DFT results

- RhSnSbO6 (P42nm): GLLB-SC band gap calculated with the GLLB-SC functional 2.21 eV